First-principles data

| Compound | Symmetry | System | Functional | Remark | Energy of the first plasmon for the polarisation of highest conductivity or averaged over polarisations [eV] |
|---|---|---|---|---|---|
| InCaTe$_{2}$ | I4$_{1}$/amd | - | r2SCAN+rVV10, for the best-conducting or the mean polarisation | - | 1.33 |
| NiAs-type VP | P63/mmc | - | r2SCAN+rVV10, for the best-conducting or the mean polarisation | above a zero of ε1 at 0.44 eV that is too damped to count | 21.50 |
| YNiZn | P-62m | - | r2SCAN, for the best-conducting or the mean polarisation | - | 14.04 |
| Tl$_{2}$Hg$_{2}$Ba | P4/nmm | wavelength: 532, thickness: 10 | PBEsol, for the best-conducting or the mean polarisation | - | 8.32 |
| Zr2Ni12P7 | P-6 | - | r2SCAN, for the best-conducting or the mean polarisation | above a zero of ε1 at 0.12 eV that is too damped to count | 21.26 |
| BiLiSb$_{2}$ | P4/mmm | - | r2SCAN+rVV10, for the best-conducting or the mean polarisation | - | 4.66 |
| ThGeS | I4/mmm | - | r2SCAN, for the best-conducting or the mean polarisation | above a zero of ε1 at 1.74 eV that is too damped to count | 17.48 |
| Hg$_{5}$Cu$_{7}$Rb$_{10}$Te$_{20}$ | P$\bar{4}$m2 | wavelength: 555, thickness: 200 | r2SCAN, for the best-conducting or the mean polarisation | - | 1.80 |
| LuTe$_{2}$ | P4/nmm | - | r2SCAN+rVV10, for the best-conducting or the mean polarisation | - | 16.94 |
| Y$_{3}$CaTe$_{4}$ | Pm$\bar{3}$m | - | r2SCAN, for the best-conducting or the mean polarisation | - | 2.02 |
| Cd$_{6}$Ra$_{2}$As$_{5}$ | R$\bar{3}$m | - | r2SCAN+rVV10, for the best-conducting or the mean polarisation | above a zero of ε1 at 0.91 eV that is too damped to count | 10.12 |
| K2Au | I4/mmm | wavelength: 633, thickness: 10 | PBE, for the best-conducting or the mean polarisation | - | 1.89 |
| HfRh | Pm-3m | - | r2SCAN, for the best-conducting or the mean polarisation | above a zero of ε1 at 2.21 eV that is too damped to count | 12.24 |
| NiAs-type SnIr | P6$_{3}$/mmc | - | r2SCAN, for the best-conducting or the mean polarisation | - | 16.34 |
| SrCd2Al2 | I4/mmm | - | r2SCAN+rVV10, for the best-conducting or the mean polarisation | - | 10.51 |
| Nb$_{2}$B$_{3}$ | Cmcm | - | r2SCAN, for the best-conducting or the mean polarisation | - | 23.54 |
| CaMgAg | Pnma | wavelength: 350, thickness: 10 | PBEsol, for the best-conducting or the mean polarisation | above a zero of ε1 at 4.72 eV that is too damped to count | 9.32 |
| Ca3Al4Si4 | Immm | - | r2SCAN, for the best-conducting or the mean polarisation | - | 14.58 |
| GaZnCa | P$\bar{6}$m2 | wavelength: 350, thickness: 10 | PBEsol, for the best-conducting or the mean polarisation | above a zero of ε1 at 2.48 eV that is too damped to count | 12.03 |
| MgTe$_{3}$ | Im$\bar{3}$m | - | r2SCAN, for the best-conducting or the mean polarisation | - | 16.77 |
| ordered Ba$_{0.5}$Sr$_{0.5}$Si$_{2}$ | P6/mmm | - | r2SCAN, for the best-conducting or the mean polarisation | - | 2.43 |
| MoHfSi | P4/nmm | - | r2SCAN, for the best-conducting or the mean polarisation | - | 20.22 |
| AcTe$_{2}$ | P4/nmm | wavelength: 633, thickness: 10 | r2SCAN, for the best-conducting or the mean polarisation | - | 2.02 |
| GaSi2N2 | P-3m1 | wavelength: 633, thickness: 10 | PBEsol, for the best-conducting or the mean polarisation | - | 4.52 |
| TaHgS$_{2}$ | R$\bar{3}$m | - | r2SCAN+rVV10, for the best-conducting or the mean polarisation | above a zero of ε1 at 1.00 eV that is too damped to count | 18.76 |
| Ga$_{2}$Pd$_{2}$Ca | I4/mmm | wavelength: 633, thickness: 10 | PBEsol, for the best-conducting or the mean polarisation | - | 11.47 |
| Zn$_{8}$BN | P3m1 | - | r2SCAN, for the best-conducting or the mean polarisation | - | 1.55 |
| AlZn | P$\bar{6}$m2 | wavelength: 633, thickness: 10 | PBEsol, for the best-conducting or the mean polarisation | - | 14.77 |
| NaPtSb | F-43m | wavelength: 633, thickness: 10 | PBEsol, for the best-conducting or the mean polarisation | above a zero of ε1 at 2.60 eV that is too damped to count | 11.76 |
| PtBa$_{2}$K$_{2}$ | P3m1 | - | r2SCAN+rVV10, for the best-conducting or the mean polarisation | - | 5.99 |
| Pd$_{3}$Mg$_{2}$Li$_{3}$Ge$_{3}$ | P3m1 | wavelength: 532, thickness: 10 | PBEsol, for the best-conducting or the mean polarisation | - | 2.48 |
| ZnRh$_{3}$ | I4/mmm | - | r2SCAN, for the best-conducting or the mean polarisation | - | 22.92 |